{"compound": "a-HfO2 (6.7 OH/nm²)", "system": "surface O atom (bonded to Hf, and to Ge of the adsorbate; accepting an H bond from O; level with the adsorbate-free surface's top heavy atom) beside reacted GeCl4 (split into Cl3Ge (on O) and Cl (on Hf)), adsorbate coverage of 0.84 per nm²", "method": "PBEsol ΔSCF on r2SCAN+rVV10 geometries", "remark": "its lab check passed, but had no case like this; one small patch, and a learned potential made the glass; other products may be lower", "BE(O 1s) relative to E_vac of the surface prior to adsorption (single-line experimental calibration) [eV]": 535.89, "E_B(O 1s) − E_B(substrate O 1s) [eV]": 1.38}
{"compound": "low-cristobalite SiO2(101) with 4.9 single silanol groups per square nanometre", "system": "reaction O-CrO2Cl* + H2O → O-CrO2(OH)* + HCl (co-reactant's ligand exchange; following O-H* + CrO2Cl2 → O-CrO2Cl* + HCl; the grafted Cr is bonded to one O of the surface), 1.63 nm² slab cell", "method": "r2SCAN+rVV10", "d_Cr-O (new bond, final state) [Å]": 1.73}